Si: silicon with 1 C, 1 O and 2 Si added, structure 06d617 / PBEsol / E_rel (start = 0) -0.20 eV